DFT results

| compound | space group | method | magnetic moment [μ_B/atom] |
|---|---|---|---|
| La3TiBi5 | P63/mcm | PBE | 0.00 |
| Na2CaS2 | Pbcn | r2SCAN+rVV10 | 0.00 |
| Hf4Fe2In3Sn2 | P2/m | r2SCAN | 0.00 |
| ordered Ga0.5Al1.5Te3 | P1 | r2SCAN+rVV10 | 0.00 |
| Li2Si2O5 | Ccc2 | r2SCAN | 0.00 |
| chalcopyrite-type CuPN2 | - | r2SCAN | 0.00 |
| YFe2Co3 | R3m | r2SCAN | 1.66 |
| Co3PtH | Pm-3m | r2SCAN | 1.11 |